hexagonal GeHf2N (P6_3/mmc) / r2SCAN / spectral width of the indefinite-permittivity range 0.00 eV
Co2Si (Pnma) / r2SCAN / spectral width of the indefinite-permittivity range 0.00 eV
tetragonal InNbPd6 (P4/mmm) / r2SCAN / spectral width of the indefinite-permittivity range 0.00 eV
tetragonal AlCuNi2 (P4/mmm) / r2SCAN / spectral width of the indefinite-permittivity range 0.00 eV
rhombohedral Gd2Ni7 (R-3m) / r2SCAN / spectral width of the indefinite-permittivity range 0.00 eV
orthorhombic AgCaO2 (Cmme) / r2SCAN / spectral width of the indefinite-permittivity range 0.97 eV
LuNi4P2 (P42/mnm) / r2SCAN / spectral width of the indefinite-permittivity range 0.00 eV